Simulation summary

When a pair made of hydrogen in an interstitial position and oxygen in an interstitial position in 4H-SiC (4H, q = +1, Cs symmetry) is calculated with HSE06 at r2SCAN's lattice, the bond length H-C (at the defect) is 1.091 Å and the bond length O-C (at the defect) is 1.406 Å.